Computed values

Compound	Symmetry	Case	Functional	Remark	A_iso(¹⁷⁷Hf) [MHz]	¹⁷⁷Hf anisotropic hyperfine parameter b (A∥ = a + 2b) [MHz]
monoclinic HfO2	P21/c, no. 14	phosphorus at the oxygen position (P_O), charge +2, spin 1/2, on the O site with 3 Hf at a mean 2.08 Å, about C1 symmetry, nucleus: Hf with 6 O at 2.03 to 2.27 Å and 1 P at 2.82 Å, 2.82 Å from the atom with the most spin	HSE06 hybrid DFT	this charge is never the stable one; the isotropic part lacks core polarization	53.1	8.44